harmonic transition-state theory on RPBE//rev-vdW-DF2 gives the surface reaction SiCH3* → CH3* + Si* over η2-CuAl(001) (Al/Cu termination, b < c < a setting) a log10 of the forward rate constant in s⁻¹ at 200 °C of 1.9, a log10 of the forward rate constant in s⁻¹ at 300 °C of 3.8, a log10 of the forward rate constant in s⁻¹ at 400 °C of 5.1 and a log10 of the reverse rate coefficient in s⁻¹ per surface site at 300 °C, for unit coverages of the reacting species of 3.0. DD-r2SCAN gives a pair made of N incorporated on the O sublattice and interstitial Li in α-quartz SiO2 (in its lowest form at each charge) (remark: the supercell may bias an open shell's anisotropy; not checked against measurements) a ∂E^f/∂ε_biax, (001) plane, tensile ε > 0, q = +1, E_F = VBM of -35 meV/%, a rate of change of the formation energy with uniaxial-stress tensile strain along [100], q = +1, Fermi energy at the valence band edge, lowest value over orientations of -30 meV/% and a formation energy change per unit tensile strain under [100] uniaxial stress, highest value over orientations, q = +1, E_F at the valence band maximum of -5 meV/%. r2SCAN meta-GGA gives an O atom (bonded to 1 In and 3 Zn; 2.51 Å from the defect) at an O vacancy with one H 2.1 Å away (charge -1; as H on metal; the missing O was bonded to 2 In and 2 Zn; the metals nearest to the vacant site are Zn at 1.7 Å, In at 2.0 Å, Zn at 2.3 Å, In at 2.6 Å and Zn at 2.6 Å) in amorphous In-Zn-O with In:Zn = 1:3 (remark: not checked against measurements; a learned potential made the glass; it may ionize in a larger cell; metals trap two of the electrons, and in HSE06 such forms are almost never as stable as charge +1; without the cell's charged background, about 0.2 eV higher per unit of positive charge; with the core hole its sign may differ) an O 1s XPS binding energy shift (initial-state approximation) referenced to the mean of all O sites in the defect-free film of -0.50 eV and an initial-state contribution to the O 1s binding energy shift, referenced to the same atom with no defect present of -0.36 eV. r2SCAN meta-GGA gives an isolated 0.77 nm thick (0001) slab of Al3Ir in P63/mmc (6 atomic layers, both faces Al-terminated and cut 1.32 Å above the next Al/Ir layer) (remark: magnetic here, unlike the bulk, perhaps spuriously) a relaxed interlayer distance between layers 1 and 2 from the top of 1.154 angstrom, a relaxed interlayer distance between layers 2 and 3 from the top of 1.415 angstrom and a relaxed interlayer distance between layers 3 and 4 from the top of 1.180 angstrom. TASK gives (V_O + H) near the interface of amorphous SiO2 with overlying monoclinic HfO2(001) (0.6 Å into the amorphous SiO2 from interface 1) (remark: one site in one model; its rebonding leaves an atom further out short of a bond; the same calculation in HSE06 missed its lab check) a trap level E_t(+1/-1) above E_V of monoclinic HfO2 of 4.54 eV. r2SCAN meta-GGA gives W incorporated on the Hf sublattice in HfO2 in Pca21 (net spin 0 μB at charge +2 and 1 μB at charge +1) (remark: such barriers missed their lab check, and real ones can be far lower) an electron capture barrier E_b (classical, CCD, initial charge state q = +2) of 0.92 eV, a ΔE_b for e⁻ capture (Marcus), initial charge state +2 of 0.77 eV, a hole capture barrier E_b (classical, CCD, initial charge state q = +1) of 0.71 eV and a ΔE_b for h⁺ capture (Marcus), initial charge state +1 of 0.63 eV. r2SCAN meta-GGA gives a near-interface N vacancy complexed with 2 F atoms at Al2O3/Al0.25Ga0.75N(0001) (1.5 Å into the Al0.25Ga0.75N from interface 1, the Ga face, (0001), of Al0.25Ga0.75N against Al2O3) (remark: one site in one model; the defect moves or rebonds away from this site; includes a wider rearrangement of the stack; not checked against measurements) an E_b relative to 2 free F atoms (positive if bound), at fixed charge q = +1 of 8.87 eV and a binding energy relative to 2 free F atoms (positive if bound), Fermi level at mid-gap of Al0.25Ga0.75N of 8.87 eV. rev-vdW-DF2 with HSE06 band edges predicts that interstitial Si in α-quartz GeO2 in P3121 (with the pure elements as reservoirs) (remark: a lower state may be missing; an unsure finite-size correction; the guest may have taken a host atom's site; not checked against measurements) has a formation energy for E_F in the middle of the band gap of -2.83 eV.